DFT results

At the DFT-PBEsol level, K$_2$InH$_5$ [#123] shows a cell volume per atom of 17.2 Å3/atom.